Simulation summary

Mo(PhMe)2 adsorbed on Mo(110) was studied in detailed balance with unit sticking on rev-vdW-DF2 (remark: this method missed its lab check on binding energies), where its log10 of the rate constant for desorption in s⁻¹ at 200 °C equals -5.0, its log10 of the rate constant for desorption in s⁻¹ at 300 °C equals -1.2 and its log10 of the rate constant for desorption in s⁻¹ at 400 °C equals 1.5.

cyclo[CH2CH2CH2CHCH] adsorbed on Mo/Si-terminated tetragonal MoSi2(110) was studied in detailed balance with unit sticking on r2SCAN+rVV10//rev-vdW-DF2 (remark: the same calculation in rev-vdW-DF2 missed its lab check on binding energies), where its log10 of the rate constant for desorption in s⁻¹ at 200 °C equals 4.3, its log10 of the rate constant for desorption in s⁻¹ at 300 °C equals 6.7 and its log10 of the rate constant for desorption in s⁻¹ at 400 °C equals 8.4.

the CH3CH(CH3)CH(CH3)CH3/Ru(10-11) adsorption system was studied in detailed balance with unit sticking on rev-vdW-DF2 (remark: this method missed its lab check on binding energies), where its log10 of the rate constant for desorption in s⁻¹ at 200 °C equals 8.0, its log10 of the rate constant for desorption in s⁻¹ at 300 °C equals 9.4 and its log10 of the rate constant for desorption in s⁻¹ at 400 °C equals 10.3.

Within detailed balance with unit sticking on optB88-vdW//rev-vdW-DF2, SiH3I on the Si-terminated (021) facet of TiSi2 in the C49 structure (axis convention a < c < b) (remark: the same calculation in rev-vdW-DF2 missed its lab check on binding energies; some starts fell apart, so it may be short-lived) is found to have a log10 of the rate constant for desorption in s⁻¹ at 200 °C of 12.7, a log10 of the rate constant for desorption in s⁻¹ at 300 °C of 13.3 and a log10 of the rate constant for desorption in s⁻¹ at 400 °C of 13.6.

H2O on Co/Si-terminated CoSi2(110) was studied in detailed balance with unit sticking on RPBE//rev-vdW-DF2 (remark: the same calculation in rev-vdW-DF2 missed its lab check on binding energies), where its log10 of the rate constant for desorption in s⁻¹ at 200 °C equals 13.5, its log10 of the rate constant for desorption in s⁻¹ at 300 °C equals 13.6 and its log10 of the rate constant for desorption in s⁻¹ at 400 °C equals 13.7.

Within detailed balance with unit sticking on rev-vdW-DF2, adsorbed PF3 on the Ru/Si-terminated (110) surface of CsCl-type RuSi (remark: this method missed its lab check on binding energies) is found to have a log10 of the rate constant for desorption in s⁻¹ at 200 °C of 1.0, a log10 of the rate constant for desorption in s⁻¹ at 300 °C of 3.7 and a log10 of the rate constant for desorption in s⁻¹ at 400 °C of 5.5.

Within detailed balance with unit sticking on optB88-vdW//rev-vdW-DF2, the RhH(PF3)4/Rh(111) adsorption system (remark: the same calculation in rev-vdW-DF2 missed its lab check on binding energies; an adsorbed state has a lower form, perhaps behind a barrier) is found to have a log10 of the rate constant for desorption in s⁻¹ at 200 °C of 6.0, a log10 of the rate constant for desorption in s⁻¹ at 300 °C of 8.3 and a log10 of the rate constant for desorption in s⁻¹ at 400 °C of 9.9.

SiCl4/δ-Ni2Si(100) (Ni-terminated, axes b < a < c) was studied in detailed balance with unit sticking on r2SCAN+rVV10//rev-vdW-DF2 (remark: the same calculation in rev-vdW-DF2 missed its lab check on binding energies), where its log10 of the rate constant for desorption in s⁻¹ at 200 °C equals 4.7, its log10 of the rate constant for desorption in s⁻¹ at 300 °C equals 6.6 and its log10 of the rate constant for desorption in s⁻¹ at 400 °C equals 8.0.